DFT results

- Mg14SiSb (space group P-6m2), neutral O interstitial, 32-atom cell, from the pure elements: vdW-DF-cx (remark: doubtful: it includes the strain energy of another functional's geometry) ΔEf -4.6 eV
- Cd6SSe5 (space group Cmmm), V_Cd^{0} (site 2 of 4), vs. pure elements, 24 atoms/cell: PET-MAD-S 1.6 (machine-learned potential) ΔEf 2.4 eV
- GeGa4Se7 (space group Pc), V_Ge^{0}, vs. pure elements, 48 atoms/cell: HSE06 (remark: doubtful: it includes the strain energy of another functional's geometry) ΔEf 2.3 eV
- TiMoGe4 (titanium molybdenum germanide) (space group C2/m), V_Mo^{0}, vs. pure elements, 36 atoms/cell: r2SCAN ΔEf 3.0 eV
- KGeF3 (space group P21/m), neutral K interstitial, 30-atom cell, from the pure elements: PBEsol ΔEf 0.5 eV
- Sc-Rh-In compound Sc4Rh5In (space group P4/mmm), V_Rh^{0} (next to 6 Rh and 8 Sc), vs. pure elements, 40 atoms/cell: r2SCAN+D3(BJ)+SOC (remark: doubtful: it includes the strain energy of another functional's geometry) ΔEf 2.9 eV
- Ti4GaC2 (space group Cmcm), neutral Ga-on-Ti antisite (14-fold site), 42-atom cell, from the pure elements: r2SCAN ΔEf 1.9 eV
- Zr5S2Se8 (space group C2/m), V_Se^{0} (site 4 of 4), vs. pure elements, 30 atoms/cell: PET-OMat-S (machine-learned potential) (remark: doubtful: it includes the strain energy of another functional's geometry) ΔEf 2.7 eV
- V-Mn-Ir-Ni compound VMnIrNi (space group Pmmm), Mn_Ir^{0}, vs. pure elements, 32 atoms/cell: LDA (remark: doubtful) ΔEf 0.9 eV
- Hf5ZrN4O6 (space group Cm), V_N^{0} (site 1 of 4), vs. pure elements, 32 atoms/cell: MACE-MPA-0 (machine-learned potential) ΔEf 4.3 eV
- In3Ga5TeSe7 (space group P3m1), V_In^{0} (site 2 of 3), vs. pure elements, 48 atoms/cell: MACE-MPA-0+D3(BJ) (machine-learned potential) ΔEf 1.9 eV
- Mg-La-Pt-Sn compound MgLa2Pt3Sn4 (space group P-4m2), Mg_Sn^{0} (site 3 of 3), vs. pure elements, 30 atoms/cell: BEEF-vdW (remark: doubtful: it includes the strain energy of another functional's geometry) ΔEf 0.9 eV
- Sc2InN (scandium indium nitride) (space group Cmcm), V_Sc^{0} (4-fold site), vs. pure elements, 32 atoms/cell: r2SCAN ΔEf 3.1 eV
- Na2CoSe2 (space group Ibam), neutral cobalt-on-sodium antisite, vs. pure elements, 30 atoms/cell: MACE-MPA-0 (machine-learned potential) (remark: not the ground state) ΔEf 2.4 eV
- Zr2Ti5NiSi8 (space group Pm), neutral O interstitial, 32-atom cell, from the pure elements: HSE06 (remark: doubtful: it includes the strain energy of another functional's geometry) ΔEf -2.0 eV
- Ba-Pt-Ga compound BaPtGa (space group P213), V_Ga^{0}, vs. pure elements, 24 atoms/cell: r2SCAN (remark: doubtful: it includes the strain energy of another functional's geometry) ΔEf 2.2 eV
- Mg-W-Pd compound MgWPd6 (space group P4/mmm), V_Mg^{0}, vs. pure elements, 32 atoms/cell: r2SCAN ΔEf 2.8 eV
- MgPt2Si2 (space group C2/m), neutral C interstitial, 30-atom cell, from the pure elements: WC (remark: doubtful: it includes the strain energy of another functional's geometry) ΔEf 2.7 eV
- Mg2Pb3S4Se (space group C2/m), neutral Mg-on-Pb antisite (next to 3 S and 3 Se), 30-atom cell, from the pure elements: MACE-MPA-0+D3(BJ) (machine-learned potential) ΔEf -1.4 eV
- GaAl5As3Sb3 (space group Pm), Al_Sb^{0} (site 2 of 3), vs. pure elements, 48 atoms/cell: PET-OMat-S (machine-learned potential) ΔEf 2.3 eV
- Ta-Ir-Co-Al compound TaIrCoAl (space group R3m), H_i^{0}, vs. pure elements, 32 atoms/cell: r2SCAN (remark: doubtful: it includes the strain energy of another functional's geometry) ΔEf 1.3 eV
- Zr-Ag-Al compound Zr12AgAl3 (space group P4/mmm), Ag_Zr^{0} (site 2 of 5), vs. pure elements, 32 atoms/cell: HSE06 (remark: doubtful: it includes the strain energy of another functional's geometry) ΔEf 0.3 eV
- AuBiOS (space group Cmme), neutral H interstitial, 32-atom cell, from the pure elements: PBEsol (remark: doubtful: the cell's symmetry or starting geometry may have kept it from a lower structure) ΔEf 1.1 eV
- Pt-Cu-Al compound Pt2CuAl6 (space group Immm), Al_Cu^{0}, vs. pure elements, 36 atoms/cell: PBEsol ΔEf 0.8 eV
- Y3Pt8Cu (space group Cm), neutral Y-on-Pt antisite (site 1 of 4), 36-atom cell, from the pure elements: PET-MAD-S 1.6 (machine-learned potential) ΔEf 0.1 eV
- ZnPS3, V_P^{0} in a sheet, vs. pure elements, 30 atoms/cell: r2SCAN ΔEf 2.4 eV
- Rh-In compound Rh7In (space group Fm-3m), V_Rh^{0} (next to 2 In and 10 Rh), in the indium-rich limit, using a cell of 32 atoms: r2SCAN+rVV10 ΔEf 1.7 eV
- Pd5CuAs (palladium copper arsenide) (space group P4/mmm), V_Pd^{0} (11-fold site), vs. pure elements, 28 atoms/cell: PET-OMat-S (machine-learned potential) ΔEf 1.1 eV
- Ca2LaCu (space group P4mm), neutral Cu-on-La antisite, 32-atom cell, from the pure elements: PBEsol ΔEf 1.0 eV
- Ti4NbMo3C4 (space group R3m), neutral Mo-on-Ti antisite (site 1 of 2), 24-atom cell, from the pure elements: r2SCAN+D3(BJ)-ATM ΔEf 1.2 eV
- CaLaPt2Ni6B2 (space group P6/mmm), V_Ni^{0}, vs. pure elements, 36 atoms/cell: HSE06 (remark: doubtful: it includes the strain energy of another functional's geometry) ΔEf 1.9 eV
- CdZnIn4O8 (cadmium zinc indium oxide) (space group R3m), Cd_Zn^{0}, vs. pure elements, 56 atoms/cell: PBEsol ΔEf 0.7 eV